Simulation summary

Li3CeSb2 (P-3m1) was studied in r2SCAN, where its B<sub>0</sub> equals 43 GPa.
LaMnPN (P4/nmm) was studied in r2SCAN, where its B<sub>0</sub> equals 160 GPa.
Within r²SCAN+U, UV<sub>3</sub>O<sub>10</sub> (P-1) is found to have a B<sub>0</sub> of 114 GPa.
Zr3RhPt2In2Al (Amm2) was studied in r2SCAN, where its B<sub>0</sub> equals 148 GPa.